Simulation summary

formula, case, theory, remark, result
amorphous InGaZnO4 (cooled at 3 K/ps), "Ga atom (bonded to 4 O at 1.83 to 1.87 Å), defect-free, quenched sample 2", r²SCAN, such values missed their lab check; a learned potential made the glass, quadrupole interaction constant C_Q of the ⁷¹Ga nucleus 9.8 MHz; EFG tensor asymmetry 0.65
α-cristobalite SiO2(101) surface with 2.4 OSi(CH3)3 and 2.4 OH groups per nm², "F atom (in C4F6; bonded to C; F-C 1.31 Å; one of 3 alike) of reacted hexafluorobutadiene (turned into C5H3F6 (with CH3 from the slab, on Si)), areal coverage of 0.61 per square nanometer", r2SCAN on r2SCAN+rVV10 geometries, one of several forms of this termination; other products may be lower, "initial-state Bader charge of F (no core hole) -0.66 e; net Bader charge of the core-ionized fluorine atom, core-hole charge included 0.06 e; Bader electron gain ΔN of the adsorbate in response to core ionization (overestimates the transferred charge) 0.16; spread of the F 1s initial-state shifts across like atoms (highest minus lowest) 0.56 eV"